compound, space group, case, functional, result
orthorhombic Cs₂WS₄ (cesium tetrathiotungstate), "Pnma, no. 62", "(001) face, terminated by Cs over 2 S", r²SCAN+rVV10, displacement of surface cesium atoms away from the middle of the slab 0.03 angstrom
rhombohedral HfNbC₂(0001) surface, "R3̄m, no. 166", terminated by half a layer of Hf over C, DFT (r2SCAN), displacement of surface hafnium atoms away from the middle of the slab -0.23 angstrom
tetragonal Sr₅Ge₃(001) surface, "I4/mcm, no. 140", terminated by half a layer of Ge over 2 Sr, DFT (r2SCAN), displacement of surface germanium atoms away from the middle of the slab -0.74 angstrom
orthorhombic Eu₂CdAs₂(100) surface, "Cmc2₁, no. 36", terminated by Eu₂CdAs₂ over Eu₂CdAs₂, r²SCAN+rVV10, displacement of surface cadmium atoms away from the middle of the slab -0.01 angstrom
CaCu2Sn2, C2/m, "(40-1) surface, ending in Cu over CaSn2", DFT (r2SCAN), displacement of surface copper atoms away from the middle of the slab -0.30 angstrom
orthorhombic RbHg₂(001) surface, "Imma, no. 74", terminated by 2 Hg over Rb, DFT (r2SCAN), displacement of surface mercury atoms away from the middle of the slab -0.12 angstrom
Er2O2Se, P-3m1, "(0001) surface, ending in O over Er", DFT (r2SCAN), displacement of surface oxygen atoms away from the middle of the slab 0.01 angstrom
tetragonal CaY₂Cu₃(103) surface, "P4/mmm, no. 123", terminated by Cu over CaY₂Cu, DFT (r2SCAN), displacement of surface copper atoms away from the middle of the slab -0.33 angstrom
EuMgPb, Pnma, "(001) surface, ending in Eu over Pb", DFT (r2SCAN), displacement of surface europium atoms away from the middle of the slab -0.10 angstrom
orthorhombic CaMg₂Rh(010) surface, "Pnma, no. 62", terminated by Mg over CaRh, DFT (r2SCAN), displacement of surface magnesium atoms away from the middle of the slab -0.05 angstrom
Sc5BSe4, I4/m, "(101) surface, ending in half a plane of Sc over Se", DFT (r2SCAN), displacement of surface scandium atoms away from the middle of the slab -0.51 angstrom
monoclinic Sr₂SnGe(001) surface, "P2₁/m, no. 11", terminated by Sr over Sn, DFT (r2SCAN), displacement of surface strontium atoms away from the middle of the slab -0.20 angstrom
monoclinic NaH₃Se₂O₆ (sodium trihydrogen selenite), "P2₁/c, no. 14", "(011) face, terminated by H over Se, O, O and H", DFT (r2SCAN), displacement of surface hydrogen atoms away from the middle of the slab -1.01 angstrom
cubic Zr₄Ir₂N(100) surface, "Fd3̄m, no. 227", terminated by half a layer of Zr over Zr, DFT (r2SCAN), displacement of surface zirconium atoms away from the middle of the slab -0.36 angstrom
orthorhombic CaCo₂Ga₃(110) surface, "Cmcm, no. 63", terminated by Ga over Ca, DFT (r2SCAN), displacement of surface gallium atoms away from the middle of the slab -0.19 angstrom
Ti2O(PO4)2, P-1, "(101) surface, ending in O over O, P, 2 O, OP and 2 O", DFT (r2SCAN), displacement of surface oxygen atoms away from the middle of the slab 0.02 angstrom
orthorhombic Ca₂SbF(110) surface, "Cmce, no. 64", terminated by F over Ca, r²SCAN+rVV10, displacement of surface fluorine atoms away from the middle of the slab -0.20 angstrom
monoclinic Bi₃AsTe₃(001) surface, "P2₁/m, no. 11", terminated by BiAsTe over Bi, r²SCAN+rVV10, displacement of surface bismuth atoms away from the middle of the slab -0.08 angstrom; displacement of surface arsenic atoms away from the middle of the slab -0.01 angstrom; displacement of surface tellurium atoms away from the middle of the slab 0.55 angstrom
orthorhombic YRh₃Si₂(101) surface, "Imma, no. 74", terminated by half a layer of Rh over 2 Si, DFT (r2SCAN), displacement of surface rhodium atoms away from the middle of the slab -0.32 angstrom
hexagonal Ti₄SiN₃(101̄0) surface, "P6₃/mmc, no. 194", "terminated by Si (out of Ti₂SiN₂) over 2 Ti (out of Ti₄N₂), 2 N (out of Ti₂SiN₂), Ti₂Si (out of Ti₂SiN₂), Ti₂N₂ (out of Ti₄N₂), Ti₂N₂ (out of Ti₂SiN₂) and Ti₂SiN₂", DFT (r2SCAN), displacement of surface silicon atoms away from the middle of the slab -0.20 angstrom
orthorhombic Sr₂ZrO₄(010) surface, "Pbam, no. 55", terminated by SrO over O, DFT (r2SCAN), displacement of surface strontium atoms away from the middle of the slab -0.20 angstrom; displacement of surface oxygen atoms away from the middle of the slab -0.10 angstrom
tetragonal LaFe₂P₂(103) surface, "I4/mmm, no. 139", terminated by Fe over P, DFT (r2SCAN), displacement of surface iron atoms away from the middle of the slab -0.27 angstrom
monoclinic palladium diselenide(001) surface, -, terminated by Se over Pd, DFT (r2SCAN), displacement of surface selenium atoms away from the middle of the slab 0.12 angstrom
monoclinic Lu₂Ti₂O₇ (lutetium titanate), "C2/m, no. 12", "(110) face, terminated by O over O and Lu", DFT (r2SCAN), displacement of surface oxygen atoms away from the middle of the slab -0.04 angstrom
orthorhombic Y₃ZrN₄(110) surface, "Cmmm, no. 65", terminated by half a layer of Y over 2 N, DFT (r2SCAN), displacement of surface yttrium atoms away from the middle of the slab -0.18 angstrom
ZrZn, Pm-3m, "(110) surface, ending in ZrZn over ZrZn", DFT (r2SCAN), displacement of surface zirconium atoms away from the middle of the slab -0.01 angstrom; displacement of surface zinc atoms away from the middle of the slab 0.00 angstrom
monoclinic DyMoO₄Cl(001) surface, "C2/m, no. 12", "terminated by Cl over Dy, 2 O, O and Mo", DFT (r2SCAN), displacement of surface chlorine atoms away from the middle of the slab -0.49 angstrom
rhombohedral Ca₂Ti₇O₁₆(022̄1) surface, "R3̄, no. 148", terminated by O over 3 O and Ti, DFT (r2SCAN), displacement of surface oxygen atoms away from the middle of the slab -0.14 angstrom
"orthorhombic Pb₃O₄ (lead(II,IV) oxide)", "Pbam, no. 55", "(110) face, terminated by O over 2 Pb", DFT (r2SCAN), displacement of surface oxygen atoms away from the middle of the slab -0.07 angstrom
PtZn2Ga, P63/mmc, "(10-12) surface, ending in PtZn over Zn2Ga2", DFT (r2SCAN), displacement of surface zinc atoms away from the middle of the slab -0.46 angstrom; displacement of surface platinum atoms away from the middle of the slab -0.34 angstrom
ZnMnO3, R-3, "(10-14) surface, ending in O over 2 O", r²SCAN+U, displacement of surface oxygen atoms away from the middle of the slab -0.06 angstrom
MgVO3, Cmcm, "(010) surface, ending in O over MgV", r²SCAN+U, displacement of surface oxygen atoms away from the middle of the slab -0.03 angstrom